1. Rb<sub>2</sub>Sn<sub>2</sub>BrF<sub>5</sub> (Cm, #8): HSE06 formation enthalpy -2.3 eV/atom
2. Cs<sub>2</sub>CuSbCl<sub>6</sub> (Fm-3m, #225): HSEsol formation enthalpy -1.4 eV/atom
3. EuIrIn<sub>4</sub> (Cmcm, #63): r2SCAN formation enthalpy -0.5 eV/atom
4. WTeO<sub>6</sub> (R-3, #148): r²SCAN+D4 formation enthalpy -1.6 eV/atom